Calculated properties

We ran HSE on the (40-1) surface of Ge2Se3S [No. 8] (Se termination above S, from the bulk band edges) and found that its ionization energy is 6.59 eV.
We ran r²SCAN on the (010) surface of CdZn4Se4S [No. 44] (Se termination above Zn and Zn, from the bulk band edges) and found that its ionization energy is 6.04 eV.
We ran r²SCAN on the (11-3) surface of double perovskite NaLa2IrO6 (O termination above 2 O, from the bulk band edges) and found that its ionization energy is 4.48 eV.
We ran r²SCAN on the (102) surface of Cu2InAlS4 [I-4] (ending in S over Cu2InAlS3, from the bulk band edges) and found that its ionization energy is 5.46 eV.
When the (112) surface of CuInSiS4 [No. 82] (2 S termination above S, from the bulk band edges) is calculated with HSE, the ionization energy is 7.11 eV.
When the (11-2) surface of C3H6N7NaO2 [No. 15] (H (out of Na2H6) termination above H2O (out of CH2NO2), N (out of HN2), N, C (out of CN2), CN, 2 N (out of CN2), HN (out of HN2), CHNO2 (out of CH2NO2) and Na2H6, from the bulk band edges) is calculated with HSE, the ionization energy is 7.27 eV.
When the (011) surface of C5H6O6U [P21/c] (ending in O over half a plane of O and H, from the bulk band edges) is calculated with HSE, the ionization energy is 8.79 eV.
When the (0001) surface of BiSb3Te6 [No. 166] (4 Te termination above BiSb3, from the bulk band edges) is calculated with HSE, the ionization energy is 4.86 eV.
When the (110) surface of Ag2InGaTe2Se2 [C2] (ending in Se over In, from the bulk band edges) is calculated with HSE, the ionization energy is 5.80 eV.
We ran HSE on the (001) surface of calcium manganese tantalum oxide Ca2MnTa2O8 [No. 15] (half a layer of O termination above half a layer of O, half a layer of O and O, from the bulk band edges) and found that its ionization energy is 6.49 eV.
When the (10-2) surface of bismuth scandium sulfide BiScS3 [No. 11] (S termination above ScS, from the bulk band edges) is calculated with r2SCAN+rVV10, the ionization energy is 5.56 eV.
When the (100) surface of olivine LiMgAsO4 (Mg termination above 2 O, from the bulk band edges) is calculated with HSE, the ionization energy is 7.23 eV.
When the (30-1) surface of zinc beryllium selenide ZnBeSe2 [No. 8] (Se termination above Zn2Be2Se3, from the bulk band edges) is calculated with HSE, the ionization energy is 6.25 eV.
We ran r²SCAN on the (120) surface of Zn2InPN4 [Pmn21] (ending in Zn over N, In (out of InN), N (out of InN) and ZnPN2, from the bulk band edges) and found that its ionization energy is 5.10 eV.
We ran HSE on the (210) surface of MgW2O6 [Pmn21] (ending in O over O and W2O, from the bulk band edges) and found that its ionization energy is 5.25 eV.
When the (010) surface of CaLa2PtO6 [P21/c] (ending in O over O and La, from the bulk band edges) is calculated with r²SCAN, the ionization energy is 5.00 eV.
When the (111) surface of Bi2(CO3)3 (bismuth(III) carbonate) [No. 199] (3 O termination above 3 O and BiC3O3, from the bulk band edges) is calculated with r²SCAN, the ionization energy is 7.54 eV.
We ran r²SCAN on the (11-1) surface of Cu2HgSiSe3S [No. 8] (half a layer of Hg termination above S, from the bulk band edges) and found that its ionization energy is 4.90 eV.
We ran HSE on the (001) surface of niobium vanadium oxide NbV3O10 [No. 115] (2 O termination above 3 O, from the bulk band edges) and found that its ionization energy is 8.39 eV.
We ran r2SCAN+rVV10 on the (100) surface of Mg3HgTe4 [P-43m] (ending in half a plane of MgHg over 2 Te, from the bulk band edges) and found that its ionization energy is 6.71 eV.
We ran HSE on the (101) surface of lanthanum yttrium vanadium oxide LaYV2O8 [No. 119] (La termination above 2 O, from the bulk band edges) and found that its ionization energy is 5.94 eV.
When the (110) surface of TmPO4 (thulium phosphate) [No. 141] (2 O termination above TmP, from the bulk band edges) is calculated with r²SCAN (remark: 4f levels left out), the ionization energy is 8.34 eV.
When the (010) surface of gadolinium molybdenum oxide Gd4Mo4O11 [No. 55] (Gd termination above Gd and 4 O, from the bulk band edges) is calculated with r2SCAN+U, the ionization energy is 2.01 eV.
When the (121) surface of barium gallium arsenide BaGa2As2 [No. 14] (Ga termination above Ga and BaGaAs, from the bulk band edges) is calculated with HSE, the ionization energy is 4.11 eV.